First-principles data

RPBE//r²SCAN+rVV10 run on (111) surface of platinum carrying 5.6 Cl per nm² on the terrace, etch step *PtCl3 + *Cl → PtCl4(g) (the Pt is an adatom, and takes Cl from the terrace), simulation cell with a 1.07 nm² cross-section parallel to the surface (remark: not checked against measurements; a higher saddle may lie on the way; its electronic state is in doubt) finished: energy barrier = 0.66 eV, reverse activation energy from the adsorbed products = 0.24 eV
HSE06 ΔSCF on r²SCAN geometries run on beta-Si3N4 (space group P63/m), Ge on Si's site next to P on Si's site, charge +1, atom: Ge with 4 N at 1.81 to 1.88 Å, part of the defect (remark: such values missed their lab check) finished: Ge 2p BE shift referenced to the germanium-on-silicon defect with charge 0 = 0.69 eV
harmonic transition-state theory on optB88-vdW//rev-vdW-DF2 run on the reaction CH3CH(CH3)CH3* → CH3C(CH3)CH3* + H* on Mo/N-terminated β-Mo2N(001) (remark: the same calculation in rev-vdW-DF2 missed its lab check on barriers) finished: log10 k_fwd (s⁻¹) at 200 °C = 3.6, log10 k_fwd (s⁻¹) at 300 °C = 5.1, log10 k_fwd (s⁻¹) at 400 °C = 6.1, log10 of the reverse rate constant in s⁻¹ at 300 °C, per site at unit coverages = 5.0, log10 of the reaction probability per gas-surface collision at 300 °C = -5.1
transition-state theory on optB88-vdW//r²SCAN+rVV10 run on amorphous SiO₂ with 4.1 OH per 100 Å² of surface, methoxo(methyl)bis(methylcyclopentadienyl)hafnium adsorbed on a full inhibitor layer of bis(dimethylamino)dimethylsilane (bound by SiMe2(NMe2)2 + H* → SiC4H12N* + C2H7N; 2.1 per nm²), less one molecule per cell,, cell footprint 1.45 nm² (remark: not checked against measurements; one patch of a glass that a learned potential made; the reference layer relaxed to a lower form; the slab has a lower form; with estimated vibrations) finished: activation energy for molecular desorption from the Arrhenius equation at 250 °C = 1.13 eV, log10 of the rate coefficient for molecular desorption in s⁻¹ at 150 °C = 5.2, log10 of the rate coefficient for molecular desorption in s⁻¹ at 250 °C = 7.8, log10 of the rate coefficient for molecular desorption in s⁻¹ at 350 °C = 9.6
transition-state theory on HSE06-D3(BJ)//r²SCAN+rVV10 run on (0001)-oriented GaN with an otherwise H-terminated surface and one Al in place of the nearest top atom of the same kind that is not bound to the reacting site, reaction NH3(g) + CH3* → NH2* + CH4(g) (exchange with a surface group; the molecule's H atom bonds to the surface group's C atom, and the rest of the molecule stays on the surface) at a surface Ga atom, 0.75 ML H coverage, H on an adjacent Ga, 1.05 nm² surface cell (remark: not checked against measurements) finished: log₁₀ of the rate of crossing the barrier from the gas, per free site, in s⁻¹, at p = 1 Torr and T = 700 °C = 3.9, log₁₀ of the rate of crossing the barrier from the gas, per free site, in s⁻¹, at p = 1 Torr and T = 900 °C = 3.6, log₁₀ of the rate of crossing the barrier from the gas, per free site, in s⁻¹, at p = 1 Torr and T = 1100 °C = 3.5, lg(k/s⁻¹), adsorbed state → TS, at 700 °C = 5.4, lg(k/s⁻¹), adsorbed state → TS, at 900 °C = 6.7, lg(k/s⁻¹), adsorbed state → TS, at 1100 °C = 7.6
r²SCAN+rVV10 run on wurtzite GaN with Zn on 8.33% of the cation sites and Ti on 8.33% of the cation sites, (0001) film at 0% biaxial strain, one quasi-random Ga40Zn4Ti4N48 cell (remark: this method missed its lab check) finished: in-plane optical dielectric constant (perpendicular to c) = 5.76, high-frequency dielectric constant parallel to the c axis = 6.08
RPBE on r²SCAN+rVV10 geometries run on (001) slab of ZrO₂ in the monoclinic P21/c phase between shorted Ru(0001) capacitor plates, 8 cation planes thick, clamped to the polar phase's lattice, twofold axis a along the polar phase's long axis, hcp Ru strained to fit the film, abrupt single-domain model (remark: the same calculation in HSE06 missed its lab check; the electrode is strained by up to 5.5%) finished: electron barrier height averaged over both interfaces = 0.99 eV, mean VBO of the two electrode interfaces (EF − EV) = 2.76 eV
r²SCAN+rVV10 run on LaF₃(0001) slab, reaction La* + 3 F* + SiBr4(g) → La vacancy + LaF2Br(g) + SiFBr3(g) at a top La atom (originally bonded to 9 F), simulation cell with a 1.33 nm² cross-section parallel to the surface (remark: this method missed its lab check on which materials etch) finished: energy of the overall reaction per atom removed = 5.67 eV
PBEsol ΔSCF on r²SCAN+rVV10 geometries run on clean C54-TiSi₂(001) slab, N atom (bonded to N, and to Si and 2 Ti of the surface; one of 2 alike) of intact adsorbed N2, θ = 0.64 nm⁻² (remark: its lab check passed, but had no case like this; the thin slab distorts; the surface is metastable, as it has a lower form; a bond of the surface opens) finished: nitrogen 1s electron binding energy below the Fermi level after calibration against a single experimental peak = 398.31 eV
harmonic transition-state theory on RPBE//rev-vdW-DF2 run on cleavage of CH₂CO* into CH₂* and CO* on δ-Ni₂Si(100) terminated by Ni (axis convention b < a < c) finished: log10 k_fwd (s⁻¹) at 200 °C = 12.5, log10 k_fwd (s⁻¹) at 300 °C = 12.6, log10 k_fwd (s⁻¹) at 400 °C = 12.7, log10 of the reverse rate constant in s⁻¹ at 300 °C, per site at unit coverages = 5.6, log10 of the reaction probability per gas-surface collision at 300 °C = -0.1
transition-state theory on r²SCAN+rVV10 run on clean Cu(111) surface, RuO4 adsorbed on a full inhibitor layer of pyridine (bound by pyridine → C5H4N* + ½ H2; 4.7 per nm²), 1.48 nm² periodic slab, gas held at 10 Pa (remark: not checked against measurements; the inhibitors move aside, over an unknown barrier; with estimated vibrations) finished: log10 θeq of the intact molecule at 250 °C, neglecting reactions = 0.0
r²SCAN+rVV10 run on Cl-covered Si(001)-2×1, reaction SiH3(g) + Cl* → SiH3Cl(g) (abstraction by a radical) at a surface Ge atom next to Si, 2.36 nm² cell (remark: not checked against measurements) finished: reaction energy ΔE, separated reactants → separated products = -1.01 eV, reaction energy from separated reactants to adsorbed products, before desorption = -1.26 eV, energy needed to release the adsorbed product into the gas phase = 0.25 eV
r²SCAN-D4/SMD//B3LYP-D4 run on Si–O bond-breaking step in the wet etching of SiO₂ (modeled by the Si(OSiH₃)F₂-OSiH₃ cluster) by aqueous HO₂⁻ with retention of the etchant's O–O bond, 3 additional explicit water molecules, 1 M etchant, associative pathway, not the lowest path found (remark: this method missed its lab check; rough, as a constrained structure stands in for a saddle) finished: activation free energy at 25 °C (largest rise from the reactants or any earlier minimum) = 58.5 kJ/mol
one-shot HSE06 on r²SCAN+rVV10 orbitals and geometries run on slab model of the monoclinic Hf₀.₅Zr₀.₅O₂ (010) surface (P21/c, free-standing, 6 cation layers), alternating planes of hafnium and zirconium, uptake of 1 HCl per 27 Å² cell on each face (remark: not checked against measurements) finished: surface energy γ (mean of both faces, relative to the crystal and free HCl at 0 K) = 0.8 J/m2, ΔE vs. bulk m-phase (P21/c) and free HCl at 0 K = 208.2 meV per cation, [E(slab + n HCl) − E(bare slab) − n E(HCl)]/n = -0.998 eV
DFT (r2SCAN) run on amorphous In-Zn oxide (In:Zn = 1:3), Zn atom (bonded to 4 O; 3.92 Å from the defect) at an O vacancy (charge +2; the missing O was bonded to 4 Zn; nearest metals Zn at 2.4 Å, Zn at 2.5 Å, Zn at 2.5 Å, Zn at 2.6 Å and Zn at 2.8 Å) (remark: not checked against measurements; a learned potential made the glass; without the cell's charged background, about 0.2 eV higher per unit of positive charge; with the core hole its sign may differ) finished: ΔEB(Zn 1s, initial state) with respect to the pristine-film Zn average = -0.14 eV, initial-state ΔBE(Zn 1s) vs. the same atom without the defect = 0.18 eV
RPBE run on Sn_5/c-TaN(100) (clean surface, distorted cubic substrate), adsorbed without reacting with the surface (remark: the same calculation in r2SCAN+rVV10 missed its lab check; a soft, vacancy-free slab, unlike the real crystal) finished: energy of the heaped or upright form less the flat-lying form = 0.08 eV
r²SCAN ΔSCF on r²SCAN+rVV10 geometries run on bare non-crystalline InGaZnO₄, surface O atom (bonded to 2 Ga, and to Ti of the adsorbate; 0.2 Å below the adsorbate-free surface's top heavy atom) beside intact adsorbed Ti(NMe2)4, θ = 0.86 nm⁻² (remark: its lab check passed, but had no case like this; one small patch, and a learned potential made the glass; at best metastable, as a reacted form is lower) finished: O 1s core-level binding energy (CLBE, from the surface's pre-adsorption vacuum level, aligned to one measured peak) = 535.92 eV, XPS chemical shift of O 1s from the substrate component = -0.12 eV, initial-state term of ΔEB(O 1s) relative to the substrate line = -0.09 eV, final-state (screening) contribution to the O 1s binding energy shift from the substrate line = -0.03 eV
RPBE//r²SCAN+rVV10 run on GaF₃(011̄2) at its fivefold site, reaction Ga(PMe3)* + 3 F* → Ga vacancy + GaF3(PMe3)(g) at a top Ga atom (originally bonded to 5 F), simulation cell with a 2.01 nm² cross-section parallel to the surface (remark: not checked against measurements) finished: E_des of the etch product = 2.13 eV
rev-vdW-DF2 run on B adsorbed on Ta(110), 1.6 boron atoms per square nanometre, energetically most favourable site finished: lowest of the three B normal-mode frequencies in a rigid host = 350 1/cm, wavenumber ν̃ of the second highest of three localised boron vibrations in a static lattice = 400 1/cm, B local vibrational mode (LVM) frequency, highest of three, host frozen = 717 1/cm
PBEsol on rescaled r²SCAN geometries run on RuAl (space group Pm3̄m, cubic), freestanding 0.63-nm-thick (110)-oriented thin film, 3-atomic-layer-thick film (remark: not checked against measurements) finished: excess energy with respect to bulk at 0 K = 0.657 eV/atom, excess energy per unit nominal surface area at 0 K = 2.52 J/m2
r²SCAN-D4//ωB97X-D3(BJ) run on gas-phase dissociative ionization e⁻ + AuMe3(PMe3) → AuMe2(PMe3) + CH3⁺ + 2 e⁻ (remark: not checked against measurements) finished: thermochemical threshold at 0 K = 12.42 eV
r²SCAN-D4/SMD//B3LYP-D4 with no outer waters and a literature proton hydration energy run on aqueous half-reaction [Cu(NH2OH)(H2O)5]²⁺ + e⁻ ⇌ [Cu(NH2OH)(H2O)3]⁺ + 2 H2O, ligand, in any protonation state: hydroxylamine (remark: the same calculation in ωB97M-V/SMD missed its lab check; the method's mean absolute error on like measurements is 0.26 V) finished: standard reduction potential on the SHE scale = 0.33 V
DFT (r2SCAN) run on amorphous Ga-Zn-O with Ga:Zn = 5:1, Zn atom (bonded to 4 O; 2.94 Å from the defect) at an O vacancy holding one H (charge +1; as H on metal; the missing O was bonded to 3 Ga; nearest metals Ga at 2.0 Å, Ga at 2.4 Å, Ga at 2.5 Å, Ga at 3.1 Å and Zn at 3.5 Å) (remark: not checked against measurements; a learned potential made the glass; without the cell's charged background, about 0.2 eV higher per unit of positive charge; with the core hole its sign may differ) finished: ΔEB(Zn 1s, initial state) with respect to the pristine-film Zn average = 0.33 eV, initial-state ΔBE(Zn 1s) vs. the same atom without the defect = -0.06 eV
harmonic transition-state theory on rev-vdW-DF2 run on surface reaction CH₃C(CH₂)CH₃_ads → CH₃CCH₃_ads + CH₂_ads on tetragonal WSi₂(112), Si termination (remark: this method missed its lab check on barriers) finished: log10 k_fwd (s⁻¹) at 200 °C = -2.6, log10 k_fwd (s⁻¹) at 300 °C = 0.2, log10 k_fwd (s⁻¹) at 400 °C = 2.2, log10 of the reaction probability per gas-surface collision at 300 °C = -7.2
HSE06 + transition-state theory with r²SCAN prefactors run on interstitial H in amorphous In-Zn oxide (In:Zn = 2:1), mean over samples (remark: a learned potential made the glass; the activation energy is too high, to judge by measurements) finished: diffusion activation energy of the defect (charge state +1, 100–400 °C) = 1.30 eV
ωB97M-V//ωB97X-D3(BJ) run on gas-phase dissociation GaCl2(dmae)⁻ (rearranged) → GaCl2⁻ + dmae, dmae: 2-dimethylaminoethoxo (remark: not checked against measurements) finished: dissociation energy D_0 = 2.07 eV
LC-ωPBE-D3(BJ)/SMD//B3LYP-D4 run on the aqueous cleavage of the Si-O bond of SiF3-OGe(OH)3 (a cluster model of SiGe's oxide) by HF2⁻, 3 further explicit waters, etchant at 1 mol/L, associative path (remark: this method missed its lab check) finished: Gibbs free energy of the reactant complex relative to the separated reactants at 25 °C = 9.8 kJ/mol, Gibbs energy change from the separated reactants to the first intermediate (adduct) at 25 °C = -29.2 kJ/mol, Gibbs free energy of TS2 (Si–F bond formation and 4 H transfers) relative to the separated reactants at 25 °C = -0.9 kJ/mol, Gibbs energy ΔG of the 2nd intermediate (addition complex) relative to the infinitely separated reactants at 25 °C = -42.9 kJ/mol, Gibbs free energy change from the isolated reactants to transition state 3 (silicon–oxygen bond scission) at 25 °C = -17.6 kJ/mol, relative free energy of the product complex (PC) at 25 °C, with the sum of the isolated reactants set to zero = -43.7 kJ/mol
r²SCAN+rVV10 run on wurtzite-type AlN with zinc substituted on 33.3% and vanadium on 16.7% of the cation sites, no applied stress, one SQS realization with cell contents Al₂₄Zn₁₆V₈N₄₈ finished: mean net Bader charge of Al = 2.50 e, mean net Bader charge of V = 1.98 e, mean net Bader charge of Zn = 1.12 e, mean net Bader charge of N = -1.95 e
r²SCAN-D4//ωB97X-D3(BJ) run on gas-phase dissociation 1-C4H8 → C2H5 + C2H3, parent molecule: 1-butene (remark: not checked against measurements) finished: dissociation energy at 0 K = 3.85 eV
DD-PBE0 on HSE06 geometries run on 4H-SiC (space group P6₃mc, hexagonal), boron on the carbon site complexed with an interstitial oxygen atom, 4H polytype, charge +2, spin 1/2, on the quasi-cubic site of C, about Cs symmetry, nucleus: C with 4 Si at 1.84 to 1.90 Å, 2.81 Å from the atom with the most spin, mean of 2 alike finished: carbon-13 contact hyperfine coupling = 8.91 MHz, b(¹³C) (where A∥ = a + 2b) = 5.21 MHz, spin-up minus spin-down electron count in the atom's Voronoi cell = 0.046 electrons
DFT (PBEsol) run on W (space group Im3̄m, cubic), substitutional Co on the W site at the 1/2⟨111⟩ screw dislocation, b = 1/2⟨111⟩, line direction ⟨111⟩, defect spacing of 8.2 Å along the line finished: shortest bond length of Co at the dislocation core = 2.54 angstrom, Löwdin charge on Co at the dislocation core = 0.38 e, distance from the dislocation core center to the most stable site = 1.6 angstrom, excess Voronoi volume of its most stable site in the clean dislocation core = 3.4 %
r²SCAN+rVV10 + harmonic transition-state theory run on V_O near the interface of amorphous HfO₂ deposited on monolayer MoS₂, 1.1 Å into the amorphous HfO2 from interface 1, total charge +1, reaction: H in the O vacancy → the vacancy + H on a nearby anion (remark: one path at one site in one model; may include a change elsewhere in the stack; the end is hardly a minimum; only H's modes are counted, with one too many at the saddle; no tunnelling; not checked against measurements) finished: hydrogen/deuterium rate ratio of the back reaction at 125 °C = 1.2, hydrogen/deuterium rate ratio of the back reaction at 400 °C = 1.1